| Compound | Symmetry | Method | ΔEf [eV per atom] | experiment |
|---|---|---|---|---|
| Li2MgIrGe | R3m | r2SCAN | -0.43 | - |
| TaSe2S | P2_1/m | r²SCAN+rVV10 | -0.80 | - |
| LaIrSi | I4_1md | PBE | -0.93 | - |
| silver(II) oxide | C2/m | r²SCAN+rVV10 | -0.17 | AgO (P21/c): formation enthalpy = -12.15 kJ/mol, or -0.06296 eV/atom (298 K) |